Simulation summary

GAM gives Ag1 Al2 Cu1 S2 Te2 (P1) a shear modulus (Hill average) of 21.77 GPa, a Young's modulus (Hill average) of 56.01 GPa, a highest zone-centre vibration of the computed cell of 373.3 cm⁻¹, a Poisson's ratio (Hill average) of 0.286, a longitudinal speed of sound in a polycrystal of 4.073 km/s and a transverse speed of sound in a polycrystal of 2.228 km/s.

PBEsol predicts that Cl6 Cs1 In1 Zn1 (P312) (remark: without LO-TO splitting) has a top optical phonon of 270 cm-1.

PBEsol gives Ti_In (q = 0) in In1 N2 Ti4 Zn1 (P-6m2) (32-atom supercell, elemental reference states) a defect formation energy of 0.8 eV.

r2SCAN predicts that the In1 La1 Rh1 (10-10) surface (P-62m) (13.1 Å thick film) has a mean distance to the nearest neighbour of 2.857 Å, a distance between the film's outermost nuclei of 11.71 Å and a shortest distance between two atoms of 2.744 Å.

HSE06 gives the (110) surface of PtCu4 (I4/mmm) (5.8 Å film) (remark: doubtful: it includes the strain energy of another functional's geometry) a surface energy of 1.6 J/m2.

HSE06 predicts that Pt-site vanadium in L12 PtCu3 (1 in every 8 substituted) has a density of states within about 0.4 eV of the Fermi level of 0.246 states/eV per atom, a spin polarisation near the Fermi level of -3.33 % and a largest spin moment on one atom of 2.433 μB.

r2SCAN predicts that In substituting for Hg (site 2 of 2) in MgHgCdTe3 (P3m1) (1 in 6) has a lattice constant a of 4.648 Å, a lattice constant c of 22.58 Å, a mean distance from the doped site to its 4 nearest neighbours of 2.909 Å and a change in volume per atom of 1.000 %.

HSE12s gives the Ag1 Cu5 Zn4 (101) surface (P4/mmm) (8.6 Å thick film) (remark: doubtful: it includes the strain energy of another functional's geometry) a surface energy of 1.3 J/m2.

r2SCAN gives RhCoNi4Al6 (Pmm2) a lattice constant a of 2.912 Å, a lattice constant b of 5.749 Å and a lattice constant c of 8.608 Å.

r2SCAN predicts that C substituting for N (next to 2 Ga and 2 In) in In3Ga2AlN6 (P2) (1 in 12) (remark: doubtful: the moment doesn't fit the electron count, so bands are partly filled on this k-mesh) has a net spin moment of the cell of 0.556 μB and a largest spin moment on one atom of 0.170 μB.

r2SCAN+D3(BJ) gives Ba_Lu in thortveitite-type lutetium pyrosilicate (1 in every 6 substituted) a net spin moment of the cell of 1 μB and a largest spin moment on one atom of 0.160 μB.

r2SCAN+D3(BJ) predicts that the N2 Ta1 W1 (110) surface (Cmc21) (12.2 Å thick film) has a surface energy of 2.8 J/m2.

PBEsol gives the Ir3 Ti2 V1 (110) surface (P4/mmm) (8.0 Å thick film) a surface energy of 2.8 J/m2.

HSE06 gives C_i (q = 0) in B4 Fe1 Hf1 (Cmmm) (24-atom supercell, elemental reference states) (remark: doubtful: it includes the strain energy of another functional's geometry) a defect formation energy of 5.4 eV.

r2SCAN gives Nb_Hf (q = 0) (site 5 of 5) in C7 Hf5 Nb1 Ti1 (Cm) (calculated in a cell of 42 atoms) a mean outward shift of the defect site's first shell of neighbours of -0.035 Å and a largest shift of a host atom of 0.036 Å.

r2SCAN predicts that a neutral Pd vacancy (site 5 of 5) in ScPd14Zn (P4/mmm) (32-atom cell, from the pure elements) has a defect formation energy of 1.3 eV.

OFR2 gives V_P (q = 0) in Al2 As1 P1 (C2/m) (32-atom supercell, elemental reference states) (remark: doubtful: it includes the strain energy of another functional's geometry) a defect formation energy of 1.9 eV.

r2SCAN gives C5 O1 Zr6 (C2/m) a density of states within about 0.4 eV of the Fermi level of 0.207 states/eV per atom.

PBEsol gives Mo1 S12 W1 Y5 (C2) an energy of formation of -1.6 eV/atom.

HSE06 gives Mg_Ag (q = 0) (site 4 of 5) in Ag7 Ba2 Mg1 (P-4m2) (30-atom supercell, elemental reference states) (remark: doubtful: it includes the strain energy of another functional's geometry) a defect formation energy of 0.0 eV.

PET-OMat-S (machine-learned potential) predicts that Ag substituting for Mg (8-fold site) in Mg4Sc5Au (P4/mmm) (1 in 16) has a substitution energy of -0.4 eV.

HSE06 predicts that a neutral Li-on-K antisite in KLiMgO2 (C2/m) (30-atom cell) has a computed widest gap near the Fermi level of 4.849 eV and a computed gap between filled and empty levels of 4.849 eV.

B1WC gives TiSnS2Se2 (P-3m1) a computed widest gap near the Fermi level of 0.758 eV and a computed gap between filled and empty levels of 0.758 eV.

r2SCAN+SOC gives a neutral Bi-on-Y antisite in LaYBiTe (R3m) (52-atom cell, from the pure elements) (remark: doubtful: it includes the strain energy of another functional's geometry) a defect formation energy of 3.0 eV.